First-principles data

Task: estimate the HSE06-D3//r2SCAN+rVV10 result for Ta(NtBu)(NEt2)3 adsorbed on a free monolayer of h-BN (intact molecule, surface coverage 0.74 nm^-2) (remark: not checked against measurements).
Answer: adsorption energy (negative if bound) -1.06 eV

Task: estimate the r²SCAN result for an O atom (bonded to 1 In, 1 Ga and 2 Zn; 3.12 Å from the defect) at an O vacancy (charge +2; the missing O was bonded to 1 In and 2 Zn; nearest metals Zn at 2.0 Å, In at 2.2 Å, Zn at 2.4 Å, Ga at 2.7 Å and Ga at 2.7 Å) in non-crystalline InGaZnO₄ (remark: not checked against measurements; a learned potential made the glass; without the cell's charged background, about 0.2 eV higher per unit of positive charge; with the core hole its sign may differ).
Answer: initial-state O 1s binding-energy shift (relative to its element's mean in the defect-free film) 0.76 eV and initial-state O 1s binding-energy shift (relative to the same atom without the defect) 0.22 eV